Task: estimate the r2SCAN+rVV10 result for the reaction Ge-S + NH3 → Ge-NH2 + H-S of one molecule with one Ge-S bond in GeS2 with an amorphous structure (molecular precursor state at one 100° Ge–S–Ge bridge selected for a low transition state, bond to be broken 2.14 Å, 3 S on the attacked Ge, 2 Ge on the leaving S) (remark: a learned potential made the glass).
Answer: internuclear distance r between the attacked germanium and the leaving sulfur 2.19 Å, distance of the molecule's nitrogen atom from the attacked germanium atom 2.00 Å, separation of the migrating hydrogen from the molecule-derived nitrogen 1.03 Å and distance d(S–H) between the leaving and transferred atoms 3.11 Å